{"formula": "Hg3CdTe4", "sg": "I-42m, #121", "case": "lattice fixed to that of MgHg3Te4", "xc": "r2SCAN", "mean distance to the nearest neighbour [Å]": 2.833, "mean distance from the Cd site to its 4 nearest neighbours [Å]": 2.830}
{"formula": "ZrHfY4N6", "sg": "C2/m, #12", "case": "ε_biax = -2.4% in the (001) plane", "xc": "PBEsol", "density of states within about 0.4 eV of the Fermi level [states/eV per atom]": 0.183, "energy relative to the unstrained cell [meV/atom]": 21.79, "mean in-plane stress, positive in tension [GPa]": -11.36}
{"formula": "Cu2RhHf3", "sg": "P4/mmm, #123", "xc": "PBEsol", "remark": "without LO-TO splitting", "highest zone-center phonon frequency [cm⁻¹]": 153}
{"formula": "Au3LiNa2C6", "sg": "R32, #155", "xc": "BLYP", "hole mass (harmonic mean over directions) [m_e]": 0.937}
{"formula": "iridium", "case": "ε_biax = -0.8% in the (111) plane", "xc": "GFN1-xTB (tight binding)", "energy relative to the unstrained cell [meV/atom]": 2.010, "mean in-plane stress, positive in tension [GPa]": -3.044}
{"formula": "HP-bismuth sesquioxide", "sg": "P31c, #159", "case": "(10-10)-plane biaxial strain: +1.6%, cell clamped out of plane", "experiment": "unstrained Bi2O3 (phase not stated): band gap = 2.8 eV (300 K, direct)", "xc": "HSE06", "calculated band gap [eV]": 2.78}
{"formula": "Au2InSb", "sg": "Pm, #6", "case": "-0.75% [010] uniaxial strain", "xc": "PBEsol", "density of states within about 0.2 eV of the Fermi level [states/eV per atom]": 0.393, "mean Fermi velocity [10⁵ m/s]": 9.028, "energy relative to the unstrained cell [meV/atom]": 0.181, "uniaxial stress, positive in tension [GPa]": -0.319}
{"formula": "Sc2CuAgS4", "sg": "I-42m, #121", "xc": "HISS", "mean electron effective mass [electron masses]": 1.16}
{"formula": "NiIrW2", "sg": "Pmmm, #47", "xc": "PET-OMat-S (machine-learned potential)", "lowest optical phonon at the zone centre (negative if imaginary) [cm⁻¹]": 86.62}
{"formula": "Zn2NiCu", "sg": "P4/mmm, #123", "xc": "r2SCAN", "remark": "without LO-TO splitting", "highest zone-center phonon frequency [cm⁻¹]": 246}
{"formula": "ZnAg2SiSTe3", "sg": "Cm, #8", "xc": "PBEsol+D3(BJ)", "remark": "doubtful: it includes the strain energy of another functional's geometry", "formation energy [eV per atom]": -0.10}
{"formula": "Al2Mo", "sg": "Cmmm, #65", "case": "lattice fixed to that of TaAl2", "xc": "HSE06", "lowest optical phonon at the zone centre (negative if imaginary) [cm⁻¹]": 122.3}